First-principles data

Fd-3m MgCu2(111) on R-3m Ba3V2O8(0001) / r²SCAN+rVV10 with HSE06 band edges (remark: this method failed a lab check: a barrier's change between two metals on one substrate) / electron barrier: 0.50 eV / hole barrier: 4.84 eV
Ge_Si at the GaP/Si(001) heterointerface, 1.69×10¹⁴ atoms/cm² / r2SCAN / energy relative to the main interface site (in place of Si, in the interior of Si): 0.04 eV / energy relative to the main interface site (in place of Si, in the seventh atomic layer of Si): 0.04 eV / energy relative to the main interface site (in place of Si, in the third atomic layer of Si): 0.04 eV / energy relative to the main interface site (in place of Si, in the second atomic layer of Si): 0.00 eV / energy relative to the main interface site (in place of Si, in the first atomic layer of Si): 0.19 eV